Computed values

Task: estimate the transition-state theory on r2SCAN+rVV10 result for the reaction Ca-O + H2O → Ca-OH + H-O of one molecule with one Ca-O bond in CaMgSi2O6 with an amorphous structure (at one 2.36 Å bond picked as typical, with the attacked Ca bonded to 6 O, and the leaving O to 1 Si, 1 Mg and 1 Ca at angles of 104° and 129° to the bond) (remark: not checked against measurements; a learned potential made the glass; other bonds change too; the search is unsure in glasses with a metal; the attacked bond doesn't fully break; no tunnelling or back reaction).
Answer: log10 of the rate constant in s⁻¹ from the pre-reaction complex at 400 °C -2.0, log10(r/s⁻¹) for the per-bond rate r at 400 °C and an equilibrium gas pressure of 1 bar -3.0, log10 of the rate constant in s⁻¹ from the pre-reaction complex at 900 °C 4.3 and log10(r/s⁻¹) for the per-bond rate r at 900 °C and an equilibrium gas pressure of 1 bar 0.3

Q: What does RPBE//r2SCAN+rVV10 give for the removal of one surface atom as ZrBr4(g) on initially bare monoclinic ZrO2(-111), after replacing 6.8 O per nm² by 2 Br each (1.33 nm² cell) (remark: not checked against measurements; a rebuilt layer, which a real surface needn't reach; an upper bound)?
A: The minimum removal energy over the sites sampled, any ligands coming from the surface is -1.25 eV.

Task: estimate the RPBE//rev-vdW-DF2 result for the reaction SiH2I* → SiHI* + H* on Mo(110) (remark: not checked against measurements).
Answer: ΔE_r (each adsorbed species calculated separately) -0.46 eV

Q: What does PBEsol+SOC + Landauer transport give for the Σ51 (551)[1-10] symmetric tilt grain boundary in fcc Au (remark: the same calculation in r2SCAN missed its lab check; a lower structure may exist)?
A: The specific resistance is 0.174 fΩ m², the average electron reflection coefficient is 13.4 % and the G/A (Landauer) is 0.7728 ×10¹⁵ S/m².

Q: What does r²SCAN give for an unsupported 1.18-nm-thick nanosheet with (001) faces, made of tetragonal NbAs (I41md, no. 109) (8 atomic layers, unlike faces with the top one Nb-terminated, with 8.3 N atoms/nm² adsorbed in an ordered layer on the top face)?
A: The adsorption height of N relative to the highest film atom is 0.97 Å and the shortest N–Nb adsorbate–substrate distance is 1.99 Å.

Task: estimate the ωB97M-V without VV10//ωB97X-D3(BJ) result for gaseous SiMe3(CH2Ph) (name: (benzyl)trimethylsilane) (remark: not checked against measurements).
Answer: isotropic static electronic polarizability 21.6 Å3

Q: What does HSE06 on r2SCAN geometries give for an O atom (bonded to 2 In, 1 Ga and 1 Zn; 2.66 Å from the defect) at an O vacancy holding two H (charge 0; as two H on metals; the missing O was bonded to 2 Ga and 1 Zn; nearest metals Zn at 1.8 Å, Ga at 2.0 Å, Ga at 2.2 Å, In at 3.6 Å and Zn at 3.7 Å) in amorphous InGaZnO4 (cooled at 270 K/ps) (remark: such values missed their lab check; a learned potential made the glass; includes a lasting rearrangement of the glass; the sign means little, as η is near 1)?
A: The oxygen-17 quadrupolar coupling C_Q is 2.33 MHz.

Task: estimate the r2SCAN with semicore states result for the 108 O atoms in indium gallium oxide (amorphous, 3 In per 1 Ga) (defect-free, quenched sample 4) (remark: such values missed their lab check; a learned potential made the glass).
Answer: mean absolute ¹⁷O NQCC (C_Q) over all O nuclei 3.65 MHz, ¹⁷O QCC C_Q (mean magnitude over the 50 oxygen atoms coordinated to 3 metal centers) 4.93 MHz and ¹⁷O QCC C_Q (mean magnitude over the 57 oxygen atoms coordinated to 4 metal centers) 2.55 MHz

Q: What does optB88-vdW//rev-vdW-DF2 give for the reaction SiCH3* → CH3* + Si* on Si-terminated C54-TiSi2(111) (remark: the same calculation in rev-vdW-DF2 missed its lab check; the surface itself rearranges)?
A: The transition-state energy relative to the adsorbed reactant is 1.32 eV.

Q: What does harmonic transition-state theory on RPBE//rev-vdW-DF2 give for HCl* + * → Cl* + H* on Al/Co-terminated CoAl(110), with * a surface site (remark: the saddle is mainly another motion than the bond's breaking)?
A: The 200 °C forward rate constant, log10(k/s⁻¹) is 9.7, the 300 °C forward rate constant, log10(k/s⁻¹) is 10.2, the 400 °C forward rate constant, log10(k/s⁻¹) is 10.4, the log10 of the backward rate constant in site⁻¹ s⁻¹ at 300 °C and unit coverages is -2.6 and the base-10 logarithm of the reactive sticking coefficient at 300 °C is -3.8.

Q: What does LAK with a full core hole on r2SCAN geometries give for an O atom (neighbours In at 2.11 Å (which has 5 O), In at 2.14 Å (6 O), In at 2.18 Å (6 O), In at 2.31 Å (4 O); 2.59 Å from the defect) at an O vacancy (charge 0; the missing O was bonded to 4 In; nearest metals In at 1.9 Å, In at 2.0 Å, In at 2.6 Å, In at 2.6 Å and In at 3.6 Å) in In-Ga-Zn oxide (amorphous, 3:1:1 metal atomic ratio) (1 eV broadening, energy scale calibrated to ZnO's measured peak) (remark: such values missed their lab check; a learned potential made the glass)?
A: The photon energy at which the O K-edge absorption cross section first reaches 0.25 Mb is 531.42 eV, the absorption-weighted mean photon energy ⟨E⟩ at the O K edge from 528 to 548 eV is 538.36 eV, the location of the 1st of 3 maxima in the O K-edge absorption cross-section is 534.0 eV, the O K-edge photoabsorption peak location (no. 2 of 3) is 536.7 eV and the oxygen K-edge NEXAFS peak position (3rd peak out of 3) is 539.1 eV.

Task: estimate the LAK on r2SCAN geometries result for an In atom (neighbours O at 2.10, 2.12, 2.17, 2.23, 2.26 and 2.35 Å; nearest metal In at 3.21 Å; 3.12 Å from the defect) at interstitial H (charge 0; as H on metal; nearest metals Zn at 1.8 Å, Zn at 1.9 Å, Zn at 2.6 Å, Ga at 2.6 Å and Zn at 3.0 Å) in amorphous In-Ga-Zn oxide (In:Ga:Zn = 2:1:3) (remark: a learned potential made the glass; the structure isn't a minimum in HSE06; this form is never the stable one in HSE06).
Answer: s-like net spin within the atom's PAW radius -0.001 electrons, p-orbital spin population in the atom's PAW sphere -0.001 electrons and spin-up minus spin-down d occupation in the atom's PAW sphere 0.000 electrons

Task: estimate the r2SCAN+rVV10 result for the reaction O-[C4H12NSi]* + MoCl5 → O-MoCl4* + [C4H12NSi]Cl at a full inhibitor layer of bis(dimethylamino)dimethylsilane (bound by SiMe2(NMe2)2 + H* → SiC4H12N* + C2H7N; 2.1 per nm²), less one molecule per cell, on a-SiO2 slab with 4.1 surface OH per nm² (1.45 nm² cell) (remark: one patch of a glass that a learned potential made; the reference layer relaxed to a lower form; the slab has a lower form).
Answer: reacting Si-Cl distance at the transition state 2.32 Å, reacting Mo-O distance at the transition state 2.28 Å, reacting Si-O distance at the transition state 2.08 Å and reacting Mo-Cl distance at the transition state 2.51 Å

Task: estimate the r2SCAN+rVV10 result for the reaction Mg* + Cl* + CF3COOH(g) → Mg(CF3COO)* + HCl(g) at a top Mg atom (originally bonded to 5 Cl) on MgCl2 (10-14) surface (1.56 nm² cell) (remark: not checked against measurements).
Answer: ΔE_uptake of the ligand -0.23 eV

Task: estimate the rev-vdW-DF2 result for adsorbed CHCH2CHC on Ru(0001) (remark: this method missed its lab check).
Answer: E_form using CH4 gas and H2 gas as references 3.01 eV

Q: What does r2SCAN+rVV10 give for the reaction Si-O + HF → Si-F + H-O of one molecule with one Si-O bond in PSG with a cation fraction P/(P + Si) of 1/9 (model Si32P4O74) (at one 1.63 Å bond picked for a low product, with the attacked Si bonded to 4 O, and the leaving O to 2 Si at an angle of 156° to the bond) (remark: this method missed its lab check on reaction energies; the glass is a bond-switching model)?
A: The ΔE_rxn (vs. free molecule + empty glass, negative = favourable) is -1.00 eV.